First-principles data

[rev-vdW-DF2//r2SCAN+rVV10] Ge(001)-(2×1), bare except at the reaction site, reaction SnH2* → SnH* + H* (decomposition of an adsorbed fragment; the group's H moves to a surface Ge atom that is two bonds from its site) bridging the two atoms of one dimer (Ge and Ge), surface supercell of 2.56 nm² (remark: r2SCAN+rVV10 missed its lab check on barriers): activation barrier = 0.33 eV, reverse barrier = 1.37 eV
[HSE06-D3(BJ)//r2SCAN+rVV10 with a CCSD(T) cluster correction] β-Si₃N₄(0001) with respective NH₂ and NH surface densities of 6.0 and 6.0 nm⁻², reaction N-H* + Si(OMe)4 → N-Si(OMe)3* + MeOH (first ligand exchange), simulation cell of area 1.50 nm² (remark: r2SCAN+rVV10 missed its lab check on barriers; a higher saddle may lie on the way): activation barrier (from the adsorbed state) = 1.27 eV, transition-state energy (relative to the separated reactants) = 0.56 eV, reverse barrier (from the adsorbed products) = 0.88 eV, overall barrier (largest rise from any state to a later one, desorption included) = 1.27 eV
[HSE06-D3(BJ)//r2SCAN+rVV10] α-cristobalite SiO₂(101) slab with 4.9 single Si–OH groups per square nanometer of surface, reaction O-AlMe(OiPr)* + NH2 → O-Al(OiPr)(CH2)* + NH3 (hydrogen abstraction by a radical; following O-H* + AlMe2(OiPr) → O-AlMe(OiPr)* + CH4; the grafted Al is bonded to one O and one OH of the surface), simulation cell of area 1.63 nm² (remark: not checked against measurements; a higher saddle may lie on the way; a lower path may exist; depends by tenths of an eV on whether the radical is hydrogen-bonded; depends on whether the radical takes a hydrogen bond): activation barrier (from the adsorbed state) = 0.95 eV
[r2SCAN+rVV10] H/Si(111) at a coverage of one H on every top-layer Si atom, etch step (*Si)3SiH + NF2(g) → (*Si)3Si• + NHF2(g) (NF2• taking H), in-plane cell area of 1.15 nm² (remark: this method missed its lab check on barriers; semilocal DFT tends to lower or remove radicals' barriers): activation barrier (from the adsorbed state) = 0.41 eV, transition-state energy (relative to the separated reactants) = 0.29 eV, reverse barrier (from the adsorbed products) = 0.28 eV, overall barrier (largest rise from any state to a later one, desorption included) = 0.41 eV
[RPBE//r2SCAN+rVV10] (100)-oriented Si₀.₅Ge₀.₅ with a 2×1 surface whose dimer atoms each carry one H, etch step (*Ge)GeH3 + *Ge-H → *Ge + *Ge + GeH4(g) (GeH4 leaving, with a neighbour's H; once the site has reacted with 2 H2), in-plane cell area of 1.22 nm² (remark: r2SCAN+rVV10 missed its lab check on barriers; one random arrangement of the alloy): activation barrier = 1.38 eV